| crystal | symmetry | system | method | result |
|---|---|---|---|---|
| CuAl3 | Pm-3m | - | AM05 | DOS within ~0.2 eV of EF 0.361 states/eV per atom; average vF 11.99 10⁵ m/s |
| CeCoGe3 | I4mm | under uniaxial strain of +1% in the [100] direction | DFT-HSE06 | DOS within ~0.2 eV of EF 0.407 states/eV per atom; strain energy per atom 0.367 meV atom⁻¹; uniaxial tensile stress (negative in compression) 1.202 GPa |